Computed values

According to ωB97X-D3(BJ), gaseous TaF5(NMe3)⁻ (doublet, anion of: pentafluoro(trimethylamine)tantalum) has a shortest center-to-ligand Ta-F distance of 1.935 Å, a largest Ta–F separation between centre and ligand of 2.015 Å, a R_Ta–N of 2.395 Å, a smallest F–Ta–F bond angle of 89 °, a largest angle subtended at Ta by two F atoms of 176 ° and a smallest angle between Ta–F and Ta–N bonds at the same Ta atom of 79 °.
According to ωB97X-D3(BJ), gaseous TaF4(OtBu)⁺ (doublet, rearranged, cation of: (tert-butoxo)tetrafluorotantalum) has a shortest Ta–F distance of 1.836 Å and a R_Ta–O of 2.101 Å.